Simulation summary

Formula	Space group	System	Theory	Remark	N(E) within ~0.2 eV of EF [states/eV per atom]	Maximum local spin moment [μ_B]	Maximum absolute local orbital moment [μ_B]
uranium trialuminide	Pm-3m	uniaxial strain ∥ [001]: +0.75%	PBEsol+SOC	not the ground state	1.612	1.475	1.563